Crystal, Space group, System, Method, Remark, Result
bilayer of GaSe-type GaInS2 (S-In-Ga-S from the bottom) on HfSe2 sliding from AbC AccA to AbC BaaB stacking, -, "sites lettered from the bottom, anions in capitals, strained to a common lattice", rev-vdW-DF2, not checked against measurements; sensitive to the choice of valence shells, "interlayer binding energy (in AbC AccA stacking) 17.78 meV/Å²; per-cell sliding energy barrier out of AbC AccA stacking 20.99 meV per unit cell; sliding barrier normalized by interface area, starting from AbC AccA stacking 1.738 meV/Å^2; sliding barrier out of AbC BaaB stacking 7.96 meV per unit cell; τ_max out of AbC AccA stacking 354 MPa"
ordered Mg0.25Zn0.75Se, P-43m, "potassium at an interstitial site, an ordered alloy", HSE06 + a hydrogenic model with r2SCAN's band mass, a lower state may be missing; the carriers may be the host's own; the host's gap may be too narrow; this method missed its lab check, (1+/0) CTL above the VBM 2.61 eV; (1+/0) CTL below the CBM 0.03 eV
neutral In–O bond hydrolysis in InCl2(H2O)–OIn(OH)2(H2O) (In2O3 cluster model) in water, -, "3 further explicit waters, in pure water, hydrolysis", PBE0-D3(BJ)/SMD//B3LYP-D4, "this method missed its lab check; the change with temperature is unreliable; the metal has fewer neighbors than in many solids, so may react far more easily than its film; the metal may hold too few waters; ωB97M-V's barriers on metals are below measured ones; forms with a further bridge, which can be much lower, were left out", common logarithm of the transition-state theory (TST) rate per bond per second in pure water at 80 °C 7.1; common logarithm of the transition-state theory (TST) rate per bond per second in pure water at 160 °C 8.3
bond scission in MoO(HCl)(NH)* to give MoO(NH)* and HCl* on a β-Mo2N(001) slab terminated by Mo and N atoms, -, -, harmonic transition-state theory on optB88-vdW//rev-vdW-DF2, the same calculation in rev-vdW-DF2 missed its lab check on barriers; the program warned about an electronic state; no saddle was found on the path, "log10(kf/s⁻¹) at 200 °C 11.2; log10(kf/s⁻¹) at 300 °C 11.9; log10(kf/s⁻¹) at 400 °C 12.4; common logarithm of the rate constant of the back reaction in s⁻¹ per site, at 300 °C and unit coverages 10.5"
gaseous Hf(OMe)4(SMe2), -, name: (dimethyl sulfide)tetramethoxohafnium, B2GP-PLYP-D3(BJ)//ωB97X-D3(BJ), not checked against measurements, vertical IP 8.94 eV; AIE 7.88 eV; adiabatic electron affinity (anion is a weakly bound complex of fragments) 0.04 eV; negative-ion vertical detachment energy (ion made up of loosely held fragments) 3.78 eV
amorphous In-Ga-Zn oxide (In:Ga:Zn = 2:1:3), -, "O atom (bonded to 1 Ga and 3 Zn; 2.92 Å from the defect) at interstitial H (charge +1; as a hydroxyl; nearest metals Ga at 2.4 Å, Zn at 2.6 Å, Zn at 2.7 Å, In at 2.7 Å and Ga at 3.0 Å)", r2SCAN, "such values missed their lab check; a learned potential made the glass; the sign means little, as η is near 1", oxygen-17 quadrupolar coupling C_Q -1.98 MHz; asymmetry parameter of the nuclear quadrupole interaction 1
a Si dangling bond (backed by three O) near the interface of SiO2 on the polar faces of 4H-SiC, -, "4.6 Å into the amorphous SiO2 from interface 1, the Si face, (0001), of 4H-SiC against SiO2, total charge 0, reaction: Si-H + H2S → Si-SH + H2", r2SCAN+rVV10, one path at one site in one model; an end point may not be fully relaxed; the path dips below its end; the products have a lower arrangement; not checked against measurements, reverse reaction barrier 2.23 eV; energy of the final state relative to the initial state -0.25 eV
amorphous In-Ga-Zn oxide (In:Ga:Zn = 1:1:4), -, "O atom (bonded to 1 Ga and 2 Zn; 2.89 Å from the defect) at an O vacancy holding one H (charge +1; as H on metal; the missing O was bonded to 1 In, 1 Ga and 2 Zn; nearest metals Ga at 1.8 Å, Zn at 2.0 Å, In at 2.5 Å, Zn at 2.6 Å and Ga at 3.2 Å)", r2SCAN, such values missed their lab check; a learned potential made the glass, oxygen-17 quadrupolar coupling C_Q 5.68 MHz; asymmetry parameter of the nuclear quadrupole interaction 0.87
reaction Al(dmap)(CH3)* → Al(dmap)* + CH3* on Al/Ni-terminated NiAl(110) precovered with 3.2 Al(CH3) per nm², -, "0.94 nm² cell, dmap: 1-dimethylamino-2-propoxide", harmonic transition-state theory on r2SCAN+rVV10//rev-vdW-DF2, the same calculation in rev-vdW-DF2 missed its lab check on clean surfaces' barriers, "log10(kf/s⁻¹) at 200 °C 1.3; log10(kf/s⁻¹) at 300 °C 3.4; log10(kf/s⁻¹) at 400 °C 4.8; common logarithm of the rate constant of the back reaction in s⁻¹ per site, at 300 °C and unit coverages 7.5"
amorphous ternary oxide containing indium and zinc in a mole ratio of 1 to 5, -, "Zn atom (bonded to 4 O; 3.78 Å from the defect) at interstitial H (charge -1; as H on metal; nearest metals Zn at 1.7 Å, Zn at 1.8 Å, Zn at 2.2 Å, Zn at 2.7 Å and Zn at 2.7 Å)", HSE06 on r2SCAN geometries, such values missed their lab check; a learned potential made the glass; usually not the lowest form at this charge, C_Q (e²qQ/h) of ⁶⁷Zn 10.1 MHz
reaction CoCp(CO)2(g) + 6 O2(g) → Co(s) + 7 CO2(g) + 5/2 H2(g), -, -, rev-vdW-DF2, "this method missed its lab check, putting depositions too far uphill", "reaction energy (electronic) -24.97 eV; ΔG_rxn (200 °C, each gas at 1 bar) -26.32 eV; ΔG_rxn (300 °C, each gas at 1 bar) -26.56 eV; ΔG_rxn (400 °C, each gas at 1 bar) -26.80 eV"
Sr/Mo co-doped tetragonal ZrO2 (P42/nmc) with 3.12% Sr and 3.12% Mo on the cation sites, -, "stress-free, one quasi-random Zr30SrMoO64 cell", LDA, the same calculation in r2SCAN+rVV10 missed its lab check, relative energy with respect to the ferroelectric Pca2_1 phase -10.4 meV per formula unit